{"formula": "VS", "sg": "C2/m", "xc": "r2SCAN+rVV10", "largest atomic magnetic moment [Bohr magnetons]": 2.39, "saturation magnetization [T]": 0.00, "energetic preference for ferromagnetism over the lowest-lying alternative ordering [meV per magnetic atom]": -260}
{"formula": "hexagonal AlSb (aluminium antimonide)", "sg": "P6₃mc, no. 186", "case": "(112̄0) slab", "xc": "r2SCAN meta-GGA", "surface energy per unit area [J m-2]": 0.61}
{"formula": "HfTa2O7", "sg": "Pnna", "xc": "r2SCAN meta-GGA", "density [g/cm3]": 8.87, "energy relative to competing phases [meV per atom]": 33, "E_coh per atom [eV/atom]": 7.49}
{"formula": "Ca2AlNbO6", "sg": "P21/c", "xc": "HSE06 hybrid DFT", "computed direct band gap [eV]": 5.17}
{"formula": "monoclinic Y₂MgGeO₆", "sg": "P2₁/c, no. 14", "xc": "HSEsol", "computed bandgap [eV]": 6.96}
{"formula": "monoclinic In₄SbAsP₂", "sg": "Pc, no. 7", "case": "(230) slab", "xc": "r2SCAN+rVV10", "surface energy per unit area [J m-2]": 0.64}
{"formula": "zinc blende silver monochloride", "case": "(110) slab", "xc": "r2SCAN+rVV10", "remark": "perhaps lowered by a distortion", "surface energy per unit area [J m-2]": 0.16}
{"formula": "monoclinic aluminum orthoniobate", "xc": "DD-r2SCANH with spin-orbit coupling", "computed bandgap [eV]": 6.27}
{"formula": "monoclinic Ti₆CN₃", "sg": "P2₁/m, no. 11", "case": "(201̄) slab", "xc": "r2SCAN meta-GGA", "WF [eV]": 4.08}
{"formula": "orthorhombic BaRuO₃ (barium ruthenium trioxide)", "sg": "Pmn2₁, no. 31", "xc": "r2SCAN meta-GGA", "computed direct band gap [eV]": 0.53}
{"formula": "tetragonal Ni₂Au₃Zn₂Ga", "sg": "P4/mmm, no. 123", "xc": "r2SCAN meta-GGA", "density [g/cm3]": 13.30, "energy relative to competing phases [meV per atom]": 29, "E_coh per atom [eV/atom]": 3.39, "total DOS at the Fermi energy [per eV per atom]": 0.37}
{"formula": "Ba40MoCBi15O15", "sg": "Cm", "xc": "r2SCAN+rVV10", "total magnetic moment per atom [μ_B/atom]": 0.00}